{"compound": "Ni(dmap) adsorbed on Al/Ni-terminated NiAl(110)", "system": "dmap: 1-dimethylamino-2-propoxide", "method": "rev-vdW-DF2", "smallest bond length between Ni of the adsorbate and Al of the surface [Å]": 2.35, "shortest bond between an Ni atom of the adsorbate and an Ni atom of the surface [Å]": 2.35, "smallest bond length between O of the adsorbate and Al of the surface [Å]": 1.83, "longest carbon-carbon bond length in the adsorbate [Å]": 1.53, "internal Ni-O bond length of the adsorbate [Å]": 2.04, "internal C-O bond length of the adsorbate [Å]": 1.43}